Computed values

* monoclinic hafnium dioxide (P21/c, monoclinic), B interstitial (B_i), overall spin moment 1 μB when the defect charge is 0, 0 μB when it is -1: DD-r2SCAN (remark: one charge is never the lowest (negative U); the host also self-traps holes; such values missed their lab check) vertical emission energy for radiative capture of a hole by the defect in charge state -1 3.71 eV, E_opt (vertical), hole photoionization to the valence band from charge 0 6.54 eV